First-principles data

| compound | space group | system | theory | calculated band gap [eV] |
|---|---|---|---|---|
| tetragonal Ta$_4$WCr | P4/mmm, #123 | - | PBEsol | 0.00 |
| monoclinic NbW$_4$Mo | C2/m, #12 | (100) surface, 15.5-Å-thick slab | r2SCAN | 0.00 |